Calculations on a (10-10) slab of titanium monoxide (TiO) in P-62m (thickness t = 16.0 Å) with DFT (PBE) yield a mean density of states in a window of roughly ±0.2 eV centred on EF of 0.460 states/eV per atom.
With DFT-LDA, we obtain for YGaAlN3 in Cm (remark: doubtful: it includes the strain energy of another functional's geometry) a formation energy per atom of -1.4 eV atom⁻¹.
Calculations on a (110) slab of aluminum arsenide (AlAs) (thickness t = 10.0 Å) with r2SCAN meta-GGA yield an ionisation energy of 5.6 eV. In experiments on AlAs (F-43m), the ionisation energy is 6 eV.
With r2SCAN+rVV10, we obtain for a (0001) slab of indium (In) in P6_3/mmc (thickness t = 8.3 Å) a mean density of states in a window of roughly ±0.2 eV centred on EF of 0.470 states/eV per atom.